Task: estimate the LDA result for B₂P₃Sc (Cmcm) (remark: doubtful: it includes the strain energy of another functional's geometry).
Answer: formation energy from the elements -0.29 eV/atom

Q: What does r2SCAN give for La3TiAl2O9 (P4/mmm) (remark: doubtful)?
A: The maximum spin magnetic moment on a single atom is 0.588 μ_B.

Q: What does PBEsol give for ordered Ba₀.₅Sr₀.₅TiO₃ (Pm) (+1.6% biaxial strain in the (100) plane)?
A: The me* is 0.59 m_0.

Q: What does PBEsol give for Al₆Co₂Ni (P4/mmm) (at 4 GPa)?
A: The mean atomic volume is 14.3 A^3/atom.